Calculated properties

potassium, (0001)-oriented film, around 8 Å in thickness / PBE+SOC / N(E) within ~0.2 eV of EF 0.768 states/eV per atom
R8 Ge (R-3) / PBE / N(E) within ~0.2 eV of EF 0.138 states/eV per atom
MoMn (Cmmm), (010) surface plane, thickness t = 4.2 Å / PBEsol / N(E) within ~0.2 eV of EF 1.422 states/eV per atom / spin polarization ratio near the Fermi energy 3.71 % / largest atomic spin magnetic moment 1.244 Bohr magnetons
SnP (I4mm), (110) surface, 8.1 Å film / PBEsol+D3 (remark: doubtful) / N(E) within ~0.2 eV of EF 0.557 states/eV per atom
MnO, (001) film, about 11 Å thick, with Co for the outermost Mn / PBE / N(E) within ~0.2 eV of EF 0.577 states/eV per atom / spin polarization ratio near the Fermi energy -13.47 % / largest atomic spin magnetic moment 4.113 Bohr magnetons
Ti3NbN4 (I4/mmm), (100) surface plane, thickness t = 10.7 Å / optB88-vdW / N(E) within ~0.2 eV of EF 0.444 states/eV per atom
tetragonal tungsten disilicide, (001) surface plane, thickness t = 11.7 Å / PBEsol / N(E) within ~0.2 eV of EF 0.505 states/eV per atom
titanium monosilicide, (110)-oriented film, around 7 Å in thickness / PW91 / N(E) within ~0.2 eV of EF 0.922 states/eV per atom
MnP-type tungsten phosphide (Pnma) / PBEsol / N(E) within ~0.2 eV of EF 0.402 states/eV per atom
Si2CGe (R3m) / PBE / N(E) within ~0.2 eV of EF 0.221 states/eV per atom / mean carrier speed at the Fermi energy 6.899 10⁵ m/s
Co2AlPb2 (P-3m1), (10-10) surface plane, thickness t = 10.4 Å / LDA / N(E) within ~0.2 eV of EF 0.957 states/eV per atom
fluorite-type PtSn2 (Fm-3m), (111) surface plane, thickness t = 11.2 Å / AM05 / N(E) within ~0.2 eV of EF 0.413 states/eV per atom
LaNiZn (P-62m), (10-10) surface plane, thickness t = 12.3 Å / PBEsol / N(E) within ~0.2 eV of EF 0.795 states/eV per atom
TiNiGe2 (Pmn21), (100) surface, 5.8 Å film / r²SCAN / N(E) within ~0.2 eV of EF 0.751 states/eV per atom
Ge2MnTe4 (R3m) / rev-vdW-DF2 / N(E) within ~0.2 eV of EF 0.440 states/eV per atom / spin polarization ratio near the Fermi energy 25.92 % / largest atomic spin magnetic moment 3.348 Bohr magnetons
WTiO4 (Pmn21), (100) surface, 8.5 Å film / PBEsol / N(E) within ~0.2 eV of EF 0.408 states/eV per atom
B2 AgSc, (110) surface plane, thickness t = 7.2 Å / PBEsol / N(E) within ~0.2 eV of EF 1.187 states/eV per atom
TaNb3 (Fm-3m), (110) surface, 7.0 Å film / PBE / N(E) within ~0.2 eV of EF 1.396 states/eV per atom
CoRuAl2 (P4/mmm), (110) surface, 8.2 Å film / PW91 / N(E) within ~0.2 eV of EF 0.921 states/eV per atom
γ-molybdenum monocarbide (P-6m2), (11-20) surface plane, thickness t = 7.3 Å / LDA / N(E) within ~0.2 eV of EF 0.440 states/eV per atom
cobalt aluminide (R-3m), (10-10) surface plane, thickness t = 6.3 Å / LDA / N(E) within ~0.2 eV of EF 1.097 states/eV per atom / spin polarization ratio near the Fermi energy -30.75 % / largest atomic spin magnetic moment 0.759 Bohr magnetons
ditantalum silicide (I4/mcm), (101) surface plane, thickness t = 7.7 Å / PBE / N(E) within ~0.2 eV of EF 0.770 states/eV per atom
CuAu-type NaBi / PBEsol / N(E) within ~0.2 eV of EF 0.382 states/eV per atom / mean carrier speed at the Fermi energy 10.10 10⁵ m/s
hafnium monosilicide, (100)-oriented film, ca. 10 Å thick, outermost hafnium exchanged for platinum / r²SCAN / N(E) within ~0.2 eV of EF 0.423 states/eV per atom
ScVTe10 (Amm2), two-dimensional structure, 2-layer / LDA (remark: doubtful) / N(E) within ~0.2 eV of EF 0.404 states/eV per atom
Hf2Au (I4/mmm), (110) surface, 4.5 Å film / PBEsol / N(E) within ~0.2 eV of EF 1.587 states/eV per atom
ThBiSe (P4/nmm), (101) surface, 11.6 Å film / PBEsol (remark: doubtful) / N(E) within ~0.2 eV of EF 0.430 states/eV per atom
BaSn3 (P63/mmc), (0001) surface, 8.1 Å film / PBEsol (remark: doubtful) / N(E) within ~0.2 eV of EF 0.588 states/eV per atom
TiMoN (I-4m2) / LDA / N(E) within ~0.2 eV of EF 0.569 states/eV per atom
HfTiGe2Si2 (F222), (110) surface, 6.5 Å film / LDA / N(E) within ~0.2 eV of EF 0.477 states/eV per atom
GaPb2Sn2 (P2/c), (100) surface plane, thickness t = 12.2 Å / LDA / N(E) within ~0.2 eV of EF 0.416 states/eV per atom
C40 tantalum digermanide / PBEsol / N(E) within ~0.2 eV of EF 0.380 states/eV per atom